adsorbate-free (111) surface of CoSi<sub>2</sub> with Si/Co/Si as its top three atomic layers, surface Co atom (bonded to 7 Si, and to Ru of the adsorbate; 0.7 Å below the adsorbate-free surface's top heavy atom) beside intact adsorbed RuO4, coverage 0.91 per nm² by RPBE ΔSCF on r²SCAN+rVV10 geometries (remark: its lab check passed, but had no case like this; partly dissociated, with a bond stretched by over 18%; may be in another magnetic state; its calibration, in a metal, may not carry over; at best metastable, as a reacted form is lower; a bond of the surface opens) -> core-level Co 2p3/2 binding energy (from the Fermi level, calibrated to one measured line) 778.38 eV
clean Co(0001), surface Co atom (bonded to 9 Co, and to Cl of the adsorbate; 0.2 Å above the adsorbate-free surface's top heavy atom; one of 3 alike) beside intact adsorbed AlCl3, coverage 1.19 per nm² by PBEsol ΔSCF on r²SCAN+rVV10 geometries (remark: its lab check passed, but had no case like this; its calibration, in a metal, may not carry over; at best metastable, as a reacted form is lower; about the mean of a spin-split line) -> core-level Co 2p3/2 binding energy (from the Fermi level, calibrated to one measured line) 778.14 eV